Q: What does TASK give for a Si vacancy with added 3 H near the interface of pseudomorphic Si0.75Ge0.25 on Si(001) (3.4 Å into the Si0.75Ge0.25 from interface 1) (remark: one site in one model; one charge is only metastable; the same calculation in HSE06 missed its lab check)?
A: The energy of the +1/0 transition level relative to the valence-band edge of Si₀.₇₅Ge₀.₂₅ is -0.16 eV.

Q: What does DFT (r2SCAN) give for V_Si near the SiO₂/Si₀.₇₅Ge₀.₂₅(110) interface (Si₀.₇₅Ge₀.₂₅ pseudomorphic to Si) (2.9 Å into the Si0.75Ge0.25 from interface 1, at a site bonded to 2 Ge + 2 Si) (remark: one site in one model; a metastable level in HSE06; includes a wider rearrangement of the stack; the carrier is trapped on other atoms nearby; its rebonding leaves an atom further out short of a bond; not converged with the cell's size; the same calculation in HSE06 missed its lab check)?
A: The energy of the 0/-1 transition level relative to the valence-band edge of Si₀.₇₅Ge₀.₂₅ is 0.54 eV.